Simulation summary

DFT-r2SCAN predicts that orthorhombic MgZr3N (space group Pmmm) has a Zr 4d partial density of states at the Fermi level per eV per Zr atom of 0.65 and a N 2p partial density of states at the Fermi level per eV per N atom of 0.074.

DFT-r2SCAN predicts that monoclinic Sc6Zn3Ga (space group P21/m) has a per-atom electron population of the occupied Sc(3d) states of 2.0, an occupied Sc 3d band center relative to the Fermi level of -1.41 eV, a per-atom electron population of the occupied Zn(3d) states of 9.9, an occupied Zn 3d band center relative to the Fermi level of -7.23 eV, a per-atom electron population of the occupied Ga(4s) states of 1.3 and an occupied Ga 4s band center relative to the Fermi level of -6.57 eV.

DFT-r2SCAN predicts that orthorhombic TaMoIrPt (space group Pmmm) has a maximum ρλ over the transport axes of 10.3 ×10⁻¹⁶ Ω m².

DFT-r2SCAN predicts that monoclinic Sc2Hf3NbN6 (space group C2/m) has a reflectance (λ = 450 nm) of 58 %, a reflectance (λ = 550 nm) of 78 %, a reflectance (λ = 633 nm) of 82 % and a reflectance (λ = 650 nm) of 83 %.